Simulation summary

C$_6$H$_{18}$Cr$_2$N$_{12}$ (R$\bar{3}$) by HSE06 hybrid DFT (remark: doubtful) → direction-averaged hole mass m$_h$ (harmonic mean) 6.223 m₀
UFe2Ge2 (uranium iron germanide) (I4/mmm) by BEEF-vdW → formation energy -0.26 eV per atom
CdBr$_2$, nanosheet, uniaxial strain of +1% in the sheet plane, transverse to the shortest primitive vector by MACE-MPA-0+D3(BJ) (machine-learned potential) → strain energy 0.309 meV per atom, uniaxial stress (tension positive) 0.211 N/m
Mn$_2$Ni$_3$Zn (P$\bar{3}$m1) by BEEF-vdW → net magnetic moment μ 1.49 μB/atom
Sc$_2$PdCu$_2$ (I4/mmm) by PET-MAD-S 1.6 (machine-learned potential) → elastic stiffness c44 48.68 GPa, Hill-averaged Poisson ratio 0.301, longitudinal sound velocity v$_l$ (polycrystalline) 4.880 km/s, shear sound speed (polycrystalline) 2.604 km/s, elastic-constant Debye temperature T$_D$ 343.1 K
Hf$_2$ZrSiC$_4$ (P3m1), ordering with P3m1 symmetry, 30% of pairs unlike by HSE06 hybrid DFT → formation energy -0.24 eV per atom
LaAu4Al3 (P4/mmm) by DFT (PBEsol) → lowest Γ-point phonon frequency excluding acoustic modes (imaginary reported as negative) 37.82 1/cm
Hf4TiSe5Te5 (P3m1), -1.5% uniaxial strain along [1-100] by rev-vdW-DF2 → cell volume per atom 26.5 Å³ per atom